Calculated properties

formula  space group  case  method  remark  result
YSc7N8  P4/mmm  C substituting for N (site 3 of 5), 6.25% C  r2SCAN  -  a 3.229 Å; lattice parameter c 18.32 Å; average nearest-neighbor distance at the 6-coordinate dopant site 2.322 Å; change in average atomic volume 0.814 %
RhPt2ZnO6  Cmmm  Cu substituting for Pt, 1 in 6  r2SCAN  doubtful: the k-mesh, or the interpolation on it, may be too coarse  total spin magnetic moment of the cell 4.405 Bohr magnetons; largest local spin magnetic moment μ_spin 0.874 Bohr magnetons